CdHg3ZnSe5 [Imm2] by HISS -> computed smallest direct gap 0.838 eV, hole mass (harmonic mean over directions) 0.166 m_e
Pb4SnS5 [C2/m], (110) surface, 7.8 Å film by DFT-PBEsol -> computed smallest direct gap 1.108 eV
(10-10) Ag1 Cl3 Sn1 surface [R-3, rhombohedral], film 4.1 angstroms in thickness by HSE12 -> computed smallest direct gap 4.540 eV
Ac1 H1 O1 [R-3m, rhombohedral] by HISS -> computed smallest direct gap 5.352 eV
Cl1 S1 Sc1 [Pmmn, orthorhombic], ultrathin sheet, 1L by evGW0@PBEsol -> computed smallest direct gap 4.854 eV
LaYO4 [Cm], (010) surface, 7.9 Å film by DFT (r2SCAN) -> computed smallest direct gap 3.319 eV
(100) Ir1 S1 Sb1 surface [Pca2<sub>1</sub>, orthorhombic], film 9.0 angstroms in thickness by hybrid DFT (HSE06) -> computed smallest direct gap 0.818 eV
Na3Sr3Sb2Bi [P-62m] by MS1 -> computed smallest direct gap 1.026 eV
Cd2Zn3S3Se2 [Imm2], (100) surface, 4.0 Å film by HSEsol+SOC -> computed smallest direct gap 3.175 eV
(100) As1 Ba2 Mg1 Sb1 surface [Cmc2<sub>1</sub>, orthorhombic], film 4.7 angstroms in thickness by HISS+SOC -> computed smallest direct gap 1.494 eV
S3 Sb6 Se2 Te4 [Cm, monoclinic], ultrathin sheet, 1L by HSE06+D3 -> computed smallest direct gap 1.218 eV
(100) As1 Ga3 In2 P4 surface [Imm2, orthorhombic], film 4.0 angstroms in thickness by HISS -> computed smallest direct gap 2.405 eV
(100) Ba1 Bi1 F1 S2 surface [P4/nmm, tetragonal], film 4.2 angstroms in thickness by DFT (LDA) -> computed smallest direct gap 1.308 eV
(100) La2 O5 Re1 surface [I4/m, tetragonal], film 8.9 angstroms in thickness by DFT-PBEsol -> computed smallest direct gap 0.864 eV
Hg2 S5 Zn3 [Imm2, orthorhombic] by hybrid DFT (HSE06) -> computed smallest direct gap 1.633 eV
(11-20) Al3 Ga1 In1 Sb5 surface [R3m, rhombohedral], film 8.8 angstroms in thickness by hybrid DFT (HSE06) -> computed smallest direct gap 1.734 eV
(001) Si1 Sn1 surface [P4<sub>3</sub>22, tetragonal], H-capped slab of thickness 8.9 Å by GW (G0W0@r²SCAN) -> computed smallest direct gap 2.250 eV
(001) Be1 I3 Rb1 surface [C2/m, monoclinic], film 12.0 angstroms in thickness by HISS -> computed smallest direct gap 5.403 eV
(11-20) Al1 Ba1 H1 Sn1 surface [P3m1, trigonal], film 4.6 angstroms in thickness by hybrid DFT (HSE06) -> computed smallest direct gap 1.109 eV
Al1 As1 S1 Si1 [P3m1, trigonal], ultrathin sheet, 1L by HSEsol -> computed smallest direct gap 3.173 eV, hole mass (harmonic mean over directions) 0.176 m_e
(110) Cl2 F1 Rb1 surface [P4/mmm, tetragonal], film 16.8 angstroms in thickness by EV93 -> computed smallest direct gap 2.843 eV
Al3 As2 In2 P3 [Cm, monoclinic] by hybrid DFT (HSE06) -> computed smallest direct gap 2.218 eV
(001) H1 N1 Sr1 surface [Cmcm, orthorhombic], film 16.3 angstroms in thickness by hybrid DFT (HSE06) -> computed smallest direct gap 2.374 eV
(001) As1 Cd1 Na1 surface [Pnma, orthorhombic], film 8.0 angstroms in thickness by r²SCAN+rVV10 -> computed smallest direct gap 0.422 eV